First-principles data

Within a mean-field microkinetic model on rev-vdW-DF2 (worse than guessing on published processes), thermal ALD of Ru on Ru(0001) using Ru(acac)3 and O2 (doses: 10 Pa for 2 s then 100 Pa for 10 s, with 5 s purges, acac: acetylacetonate) (remark: this model missed its lab check; the model has no sink for the precursor's carbon, so any that stays limits growth; no growth of Ru, with solid RuO2 favoured; that may be false, as this functional puts deposition too far uphill) is found to have a net areal density of Ru atoms added per cycle at 100 °C of 0.00 atoms/nm².